DFT results

Within HISS, Hf substituting for Pu in PuZn2 in Fd-3m (1 in 8) is found to have a N(E) within ~0.4 eV of E_F of 0.490 states/eV per atom, a spin polarisation in the vicinity of the Fermi level of 20.09 %, a total magnetic moment per cell of 39.32 Bohr magnetons and a maximum local spin moment of 5.364 Bohr magnetons.